Li2MgCl4 in #148 | r²SCAN | mass per unit volume: 1.64 g cm⁻³ | ΔE vs. competing phases: 51 meV per atom | cohesive energy (E_coh): 3.50 eV/atom
NaAlS2 in #140 | r²SCAN+rVV10 | formation enthalpy: -1.4 eV/atom
LuIr2BeSi in #107, element: Ir | PBEsol, harmonic | 1D u_rms (Ir, 298 K, PBEsol): 0.060 Å
La3Mg2Ag3Cd in Amm2, (140) surface | r²SCAN | surface energy γ: 0.9 J/m²
Th4Sb3 in #220 | r²SCAN | formation enthalpy: -0.9 eV/atom
MoAlB MAB phase | r²SCAN | mass per unit volume: 6.41 g cm⁻³ | cohesive energy (E_coh): 5.62 eV/atom | density of states at the Fermi level: 0.216 per eV per atom [expt.: density 6.373 g/cm³]
Li2VO3 in #63 | r²SCAN+U (remark: the magnetic order is undecided) | site magnetic moment (max.): 0.74 Bohr magnetons | magnetization: 0.00 T | energetic preference for ferromagnetism over the lowest-lying alternative ordering: 0.0 meV per magnetic atom
LiMg2Au in Fm-3m | GGA-PBEsol | volume per atom: 17 A^3/atom
CsAlH4 in #141 | r²SCAN | mass per unit volume: 2.39 g cm⁻³ | ΔE vs. competing phases: -20 meV per atom | cohesive energy (E_coh): 2.57 eV/atom
PbICl in #129 | rev-vdW-DF2 | formation enthalpy: -1.0 eV/atom
cubic Sc2O3 in #206 | r²SCAN+rVV10 | mass per unit volume: 3.88 g cm⁻³ | ΔE vs. competing phases: -886 meV per atom | cohesive energy (E_coh): 7.31 eV/atom [expt.: density 3.864 g/cm³ (cubic, 298 K), cohesive energy 7.07 eV per atom (heats of formation)]
Cd3In2Te6 in #8 | r²SCAN+rVV10 | mass per unit volume: 5.78 g cm⁻³ | cohesive energy (E_coh): 2.68 eV/atom
PaO in Fm-3m | r²SCAN | mass per unit volume: 13.78 g cm⁻³ | ΔE vs. competing phases: 309 meV per atom | cohesive energy (E_coh): 7.17 eV/atom | density of states at the Fermi level: 1.80 per eV per atom [expt.: density 13.439 g/cm³ (fcc)]
CuSeS in #198 | GGA-PBEsol | calculated VBM–CBM gap: 0.0 eV [expt.: CuSeS (phase not stated): band gap 0 eV (a metal, no gap)]
WO2 in #194 | a calculation of masses (PBEsol's bands fitted to HSE06's, with spin-orbit coupling) | assured hole Fermi surface complexity factor (HSE06): 1.3 | assured valence-band density of states effective mass at the HSE06 level: 0.54 m0
SnBrF in #63 | optB86b-vdW | mass per unit volume: 4.78 g cm⁻³ | ΔE vs. competing phases: 31 meV per atom